Simulation summary

formula & symmetry & case & method & remark & result \\
\hline
HfZr2Pt3Ga3 & Amm2 & - & GGA-PBEsol & - & mean density of states in a window of roughly ±0.2 eV centred on E_F 0.241 states/eV per atom; G_Hill 75.67 GPa; isotropic Young's modulus in the Voigt–Reuss–Hill (VRH) scheme 198.3 GPa; Hill-averaged Poisson ratio 0.310; longitudinal wave velocity of the polycrystalline aggregate 4.706 km/s; polycrystalline transverse sound velocity 2.469 km/s \\
As3 Ga5 In2 N4 & Cm & - & HSE & - & computed band gap E_g 0.00 eV \\
Br3 Cl1 Ir1 & Cc & - & GGA-PBEsol & - & mean density of states in a window of roughly ±0.2 eV centred on E_F 1.122 states/eV per atom; largest local spin magnetic moment μ_spin 0.000 μ_B \\
Sn3As4 & P-43m & - & GGA-PBEsol & without LO-TO splitting & highest Γ-point phonon frequency 219 cm^-1 \\
As1 Na1 O4 Zn1 & I4̄ & -2% strain applied along the [100] axis & GGA-PBEsol & - & volume per atom 14.4 Å³ per atom \\
SrGeS2 & R-3m & - & GGA-PBEsol & - & electron effective mass 0.27 m_e \\
Co2PtNi & I4/mmm & -2% biaxial strain in the (100) plane & GGA-PBEsol & without LO-TO splitting & highest Γ-point phonon frequency 267 cm^-1 \\
Hf-Ag compound HfAg & P2₁/m & - & HSE & without LO-TO splitting & highest Γ-point phonon frequency 182 cm^-1 \\